First-principles data

* pyrochlore Y₂Mn₂O₇: r2SCAN+U bulk modulus 205 GPa
* CeTaC2 (Pnma): r²SCAN bulk modulus 193 GPa
* Li₆W₂Te₃Se₄ (C2, No. 5): r2SCAN+rVV10 bulk modulus 33 GPa
* AgNb2O6 (Immm): r²SCAN bulk modulus 184 GPa